DFT results

When a gallium interstitial in InGaZnO4 (indium gallium zinc oxide) (P2/m, #10) (Ga and Zn ordered in rows, charge +1, on the In site with 6 O at 2.15 to 2.21 Å, atom: In with 4 O at 2.10 to 2.17 Å, 3 Ga at 2.39 to 2.96 Å and 1 Zn at 2.94 Å, part of the defect) is calculated with HSE06 ΔSCF on r2SCAN geometries (remark: such values missed their lab check, which had only other elements; metastable, as the same atoms form a lower defect), the In 3d core-level binding energy shift relative to the average over In sites in the perfect crystal is -0.27 eV.